Simulation summary

formula; space group; case; functional; remark; calculated VBM–CBM gap [eV]; experimental value
sulvanite-type Cu₃TaS₄; -; -; LDA; -; 1.89; band gap = 2.75 eV (sulvanite)
GeSi4; C2/m; (100) surface, 16.9 Å film, hydrogen-capped; HSE06@PBE; -; 1.50; Si0.8Ge0.2 (alloy, amorphous): optical gap = 1.62 eV (film, hydrogenated (a-Si1-xGex:H), glow discharge)
Nb2O5; Pmmn; -; HSE06@PBE; -; 4.08; Nb2O5 (orthorhombic, Pbam): band gap = 3.5 eV
ilmenite-type LiNbO3; R-3; (0001) surface, 18.9 Å film; optB88-vdW; -; 3.92; bulk LiNbO3 (R3c): band gap = 4.19 eV (ultraviolet reflectivity)
cubic ordered CdSe₀.₂₅S₀.₇₅; P-43m, cubic; -; HSE06@PBE; -; 1.82; -
Pb2MoWO8; I-4; -; HSE06@PBE; -; 4.01; -
molybdomenite (PbSeO₃); -; atomically thin sheet, layer count 2; PBE0@PBE; -; 5.15; bulk PbSeO3 (P21/m): band gap = 3.17 eV
monoclinic ZrHfTiGeO₈; Pm, monoclinic; -; PBE+U; -; 3.74; -
Ta2O5; Pmmn; -; HSE06@PBE; -; 4.09; Ta2O5 (phase not stated): band gap = 4.0 eV
GeO2; -; (001) film, about 11 Å thick, with Se for the outermost O; GGA-PBEsol; -; 1.26; -
monoclinic GeSi₂N₄(0 1 0) surface; P2₁/m, monoclinic; 7.5 Å thin film; PBE0@PBE; -; 2.94; -
CaTe; -; (110) thin film, about 9 Å thick, with zinc in place of the outermost calcium; vdW-DF-cx; doubtful: the gap is so narrow that the bands may be crossed or inverted; 0.04; -
orthorhombic Hf₂W₃Ti₃Si₈; Pmm2, orthorhombic; -; WC; -; 0.00; -
anti-CdI2-type Ti₂O; -; -; PBEsol+U; -; 0.00; -
wurtzite SnC; -; -; HSE06; -; 1.90; -
orthorhombic ordered Al₀.₅In₀.₅P₀.₅As₀.₅; I2₁2₁2₁, orthorhombic; -; GW (G0W0@PBE); -; 1.87; -
Sr2TiSnO6; I4/m; (100) surface, 11.3 Å film; GGA-PBE; -; 2.70; -
orthorhombic HfTa₂Ge₂Si₄(0 0 1) surface; C222, orthorhombic; 6.7 Å thin film; GGA-PBEsol; -; 0.00; -
rock salt LiCl(1 1 0) surface; Fm-3m, cubic; 7.2 Å thin film; PBE+D3; -; 5.19; bulk LiCl (rock-salt, Fm-3m): band gap = 9.5 eV (approximate)
ZrSnSTe₂Se; -; atomically thin sheet; LDA; -; 0.00; -
Ga₂O₃; -; (0001) thin film, about 9 Å thick, with aluminum in place of the outermost gallium; GGA-PBE; -; 3.16; -
Na2SbPN4; I-4; -; HSE06@PBE; -; 3.61; -
trigonal GeSSe; P3m1, trigonal; atomically thin sheet, layer count 4; r²SCAN; -; 0.00; -
orthorhombic CsPbBr₃; Pnma, orthorhombic; -; HSE06@PBE; -; 3.62; -